Computed values

With GGA-PBE, we obtain for orthorhombic PdSi (Pmmn, #59) (at 1.5 GPa) (remark: doubtful: it includes the strain energy of another functional's geometry) an enthalpy relative to the Pnma structure of 36.36 meV/atom.